Simulation summary

[G₀W₀@r2SCAN + r2SCAN relaxation energies] Al7BN8 (space group Cm), C on N's site, an ordered alloy, on the 2a site with 1 B + 3 Al neighbours at a mean 1.83 Å (remark: an unsure finite-size correction; the host's gap may be too narrow; not converged with the cell's size; not checked against measurements): (5+/3+) charge transition level above the VBM = 0.45 eV
[r2SCAN with HSE06 band edges] ordered Sc0.125Al0.875N (space group Cm), Pd_Al center, ordered alloy, Wyckoff position 2a, coordinated by 4 N at an average distance of 1.91 Å (remark: less sure for a partly filled d or f shell; an unsure finite-size correction; the host's gap may be too narrow): (2-/3-) charge transition level above the VBM = 4.19 eV, (2-/3-) charge transition level below the CBM = 1.16 eV
[HSE06] 2H-aluminum nitride, (Sc_Al–Vac_Al) defect complex, net spin moment: 3 μB for charge 0, 2 μB for charge -1 (remark: the spin is unsure): (0/-) charge transition level above the VBM = 1.78 eV, (0/-) charge transition level below the CBM = 3.82 eV
[HSE06] BN (space group F-43m), interstitial B, net spin 0 μB at charge +3 and 1 μB at charge +2 (remark: one charge is never the lowest (negative U)): (3+/2+) charge transition level above the VBM = 3.01 eV, (3+/2+) charge transition level below the CBM = 2.78 eV
[DD-RSH-CAM] silicon carbodiimide nitride (Si2CN4) (space group Aea2), Sb_C center (remark: the carriers may be the host's own; a charge may not be stable; this method missed its lab check): (+/0) charge transition level above the VBM = 1.58 eV, (+/0) charge transition level below the CBM = 5.88 eV, (-/3-) charge transition level above the VBM = 6.04 eV, (-/3-) charge transition level below the CBM = 1.42 eV
[HSE06] cubic yttrium oxide, Sb_Y center, Y site with 6 O ligands, mean bond length 2.28 Å, net spin moment 0 μB when the charge is 0 and 1 μB when it is -1, metastable geometry at charge -1 (remark: one charge is never the lowest (negative U)): (0/-) charge transition level above the VBM = 4.85 eV, (0/-) charge transition level below the CBM = 0.81 eV
[HSE06] ZB gallium arsenide, N_i center, net spin moment: 1 μB for charge 0, 0 μB for charge -1: (0/-) charge transition level above the VBM = 0.92 eV, (0/-) charge transition level below the CBM = 0.43 eV
[DD-r2SCAN] monoclinic gallium oxide, (N_O–H_i) defect complex, O site with 3 Ga ligands, mean bond length 1.87 Å, net spin moment 1 μB when the charge is +1 and 0 μB when it is 0, metastable geometry at charge 0 (remark: one charge is never the lowest (negative U)): (+/0) charge transition level above the VBM = 3.48 eV, (+/0) charge transition level below the CBM = 2.06 eV
[DD-RSH-CAM] ordered Hf0.5Zr0.5O2 (space group Cmmm), Na_Hf center: (+/0) charge transition level above the VBM = 1.57 eV
[HSE06] α-alumina, (C_O–Zr_Al) defect complex, minimum-energy configuration at every charge state (remark: not checked against measurements): (+/0) charge transition level above the VBM = 2.95 eV, pressure derivative of the (+1/0) level position above the valence-band maximum = 3 meV/GPa, pressure coefficient of EC − ε(+1/0) = 49 meV/GPa
[DD-RSH-CAM] InAlP2 (space group P-4m2), Ir on In's site (remark: spin-orbit coupling matters here, and is left out; less sure for a partly filled d or f shell; a charge may not be stable): (2+/+) charge transition level above the VBM = 0.24 eV, (2+/+) charge transition level below the CBM = 2.13 eV
[HSE06] 2H-molybdenum disulfide, Ti_Mo center, net spin moment: 0 μB for charge 0, 1 μB for charge -1: (0/-) charge transition level above the VBM = 0.13 eV, (0/-) charge transition level below the CBM = 1.21 eV
[DD-r2SCAN] zincite (zinc oxide), (N_O–Vac_Zn) defect complex, net spin moment: 2 μB for charge -1, 1 μB for charge -2 (remark: one charge is never the lowest (negative U)): (-/2-) charge transition level above the VBM = 1.91 eV, (-/2-) charge transition level below the CBM = 1.44 eV
[r2SCAN+rVV10 with HSE06 band edges] GeAsSe (space group Pnna), Si_i center (remark: a lower state may be missing; a charge may not be stable): (-/2-) charge transition level above the VBM = 1.64 eV, (-/2-) charge transition level below the CBM = 0.63 eV
[r2SCAN] hexagonal La2O3 (space group P-3m1), C on La's site, net spin 0 μB at charge -1 and 1 μB at charge -2, in a metastable form at charge -1 (remark: it has rearranged away from the named sites; one charge is never the lowest (negative U); the same atoms are lower as another defect; this method missed its lab check): (-/2-) charge transition level above the VBM = 3.55 eV, (-/2-) charge transition level below the CBM = 0.68 eV
[HSE06] baddeleyite (zirconia), Be_Zr center, net spin moment: 0 μB for charge 0, 1 μB for charge -1, metastable defect configuration for charge 0 (remark: it has rearranged away from the named sites; the same atoms are lower as another defect; one charge is never the lowest (negative U)): (0/-) charge transition level above the VBM = 1.38 eV, (0/-) charge transition level below the CBM = 3.91 eV
[r2SCAN] wurtzite gallium nitride, (Ge_Ga–Li_Ga) defect complex, minimum-energy configuration at every charge state (remark: not checked against measurements): (0/-) charge transition level above the VBM = 0.37 eV, pressure derivative of the (0/-1) level position above the valence-band maximum = -6 meV/GPa, pressure coefficient of EC − ε(0/-1) = 42 meV/GPa
[DD-r2SCAN] zircon-type ZrSiO4, Vac_Zr center, net spin moment: 1 μB for charge +1, 0 μB for charge 0: (+/0) charge transition level above the VBM = 1.86 eV, (+/0) charge transition level below the CBM = 5.82 eV
[HSE06] 4H-silicon carbide, (N_C–Vac_C) defect complex, hk configuration on C sites, total magnetic moment 1 μ_B for q = 0 and 0 μ_B for q = -1: (0/-) charge transition level above the VBM = 2.10 eV, (0/-) charge transition level below the CBM = 1.04 eV
[G₀W₀@r2SCAN + r2SCAN relaxation energies] cubic scandium oxide (space group Ia-3), Ta_i center (remark: a lower state may be missing; spin-orbit coupling matters here, and is left out; less sure for a partly filled d or f shell; an unsure finite-size correction; the host's gap may be too narrow; not converged with the cell's size; not checked against measurements): (5+/4+) charge transition level above the VBM = 2.85 eV
[r2SCAN with HSE06 band edges + a polaron self-interaction correction] wurtzite InN (space group P63mc), Ca on In's site (remark: an unsure finite-size correction; may be too deep; this method missed its lab check): (0/-) charge transition level above the VBM = 0.21 eV, (0/-) charge transition level below the CBM = 0.46 eV
[r2SCAN] rutile tin dioxide, S_O center, net spin moment: 1 μB for charge +1, 0 μB for charge 0 (remark: one charge is never the lowest (negative U); this method missed its lab check): (+/0) charge transition level above the VBM = 0.35 eV, (+/0) charge transition level below the CBM = 1.43 eV
[HSE06] ordered Mg0.125Zn0.875Se (space group F-43m), C_Se center, ordered alloy, 16e site, 3 Zn + 1 Mg neighbours at a mean 2.47 Å (remark: the host's gap may be too narrow): (-/2-) charge transition level above the VBM = 1.84 eV, (-/2-) charge transition level below the CBM = 0.66 eV
[HISS] bixbyite indium oxide (space group Ia-3), Rh_In center, on In bonded to 6 O at 2.18 Å on average, magnetization 1 μB per cell at charge +1 and 0 μB per cell at charge 0 (remark: this method missed its lab check): (+/0) charge transition level above the VBM = 1.67 eV, (+/0) charge transition level below the CBM = 1.88 eV
[DD-RSH-CAM] orthorhombic antimony trisulfide, Mg_i center (remark: a lower state may be missing; this method missed its lab check): (2+/0) charge transition level above the VBM = 1.32 eV, (2+/0) charge transition level below the CBM = 0.49 eV
[r2SCAN+rVV10 with HSE06 band edges] CdI2-type hafnium disulfide, Ba_Hf center (remark: not converged with the cell's size; a lower state may be missing; a charge may not be stable): (0/-) charge transition level above the VBM = 1.47 eV, (0/-) charge transition level below the CBM = 0.39 eV
[r2SCAN] diamond cubic Si (space group Fd-3m), In on Si's site next to In on Si's site, net spin 0 μB at charge 0 and 1 μB at charge -1 (remark: this method missed its lab check): (0/-) charge transition level above the VBM = 0.56 eV, (0/-) charge transition level below the CBM = 0.21 eV
[G₀W₀@r2SCAN + r2SCAN+rVV10 relaxation energies] Al4Sb3As (space group P-43m), O on Sb's site, an ordered alloy (remark: spin-orbit coupling matters here, and is left out; not converged with the cell's size; not checked against measurements): (+/-) charge transition level above the VBM = 0.69 eV
[r2SCAN+rVV10 + spin-orbit coupling] an adatom of Cl on free-standing monolayer GeSe (puckered) (remark: one charge is never the lowest in HSE06 (negative U); such values missed their lab check): (+/0) charge transition level above the VBM = 0.37 eV, (+/0) charge transition level below the CBM = 1.19 eV, CTL (+1/0) w.r.t. vacuum = -4.60 eV, (0/-) charge transition level above the VBM = 0.50 eV, (0/-) charge transition level below the CBM = 1.07 eV, CTL (0/-1) w.r.t. vacuum = -4.47 eV
[DD-RSH-CAM] zinc-blende ZnS (space group F-43m), Ni on Zn's site (remark: less sure for a partly filled d or f shell; this method missed its lab check): (0/-) charge transition level above the VBM = 3.89 eV, (0/-) charge transition level below the CBM = 0.20 eV [experiment: ZnS (phase not stated): defect level above the valence band = 2.48 eV (for Ni, single acceptor (0/-))]
[r2SCAN] monoclinic HfO2 (space group P21/c), Ti on Hf's site next to interstitial N, net spin 1 μB at charge 0 and 0 μB at charge -1 (remark: one charge is never the lowest (negative U); this method missed its lab check): (0/-) charge transition level above the VBM = 1.80 eV, (0/-) charge transition level below the CBM = 2.78 eV
[r2SCAN+rVV10 + spin-orbit coupling] free-standing 2H-WSe2 ML with Co at one W site and an H atom adsorbed beside it (remark: such values missed their lab check): (+/0) charge transition level above the VBM = -0.05 eV, (+/0) charge transition level below the CBM = 1.46 eV, CTL (+1/0) w.r.t. vacuum = -5.14 eV, (0/-) charge transition level above the VBM = 0.92 eV, (0/-) charge transition level below the CBM = 0.49 eV, CTL (0/-1) w.r.t. vacuum = -4.17 eV